- cubic gallium phosphide, mobile holes (h⁺): PBEsol on HSE06 bands + SOC (remark: The power factor isn't converged with the carriers' mesh of wavevectors) density of states mass of all valleys at 300 K 0.87 m_e, effective density of states at 300 K 2.0 ×10¹⁹ per cm³, modelled Seebeck coefficient at 1e18 per cm3 at 300 K 440 μV/K, modelled highest power factor at 300 K 28 μW/(cm K²), electronic permittivity 9.50, static permittivity 11.5
- KCuHfSe2S (Cmcm): r2SCAN highest phonon frequency 319 cm-1, mean phonon frequency 147 cm-1, Debye temperature of the mean phonon frequency 283 K, widest phonon gap 0 cm-1, zero point energy 27.4 meV/atom, isochoric specific heat at 298 K 0.302 J/(g K)
- AgAlSeS (Cc, no. 9): r2SCAN (remark: signs depend on the cell's orientation) piezoelectric strain coefficient (d11) -2.0 pC/N, piezoelectric strain coefficient (d12) 0.9 pC/N, piezoelectric strain coefficient (d13) 0.5 pC/N, piezoelectric strain coefficient (d15) -13.0 pC/N, piezoelectric strain coefficient (d24) 13.7 pC/N, piezoelectric strain coefficient (d26) 4.4 pC/N
- Sr3LaMnCrO8 (Amm2, no. 38), at a temperature of 300 K: r2SCAN+U lattice thermal conductivity (a) 6.3 W/(m K), lattice thermal conductivity (b) 6.3 W/(m K), lattice thermal conductivity (c) 5.2 W/(m K)